Simulation summary

Formula & Case & Theory & Remark & ¹⁷⁷Hf Fermi contact hyperfine interaction [MHz] & ¹⁷⁷Hf anisotropic hyperfine parameter b (A∥ = a + 2b) [MHz] \\
\hline
monoclinic HfO$_{2}$ & rhodium at an interstitial site, charge 0, spin 1/2, about C1 symmetry, nucleus: Hf with 7 O at 2.13 to 2.26 Å and 1 Rh at 2.46 Å, 2.46 Å from the atom with the most spin & DD-PBE0 on HSE06 geometries & hardly checked against measurements for such a metal; this charge is never the stable one; the isotropic part lacks core polarization & -16.0 & -1.08 \\